Q: What does GGA-PBEsol give for Hf11WO3 (hafnium tungsten oxide) in P-1 (middle pair)?
A: The minimum W–W separation is 4.338 Å.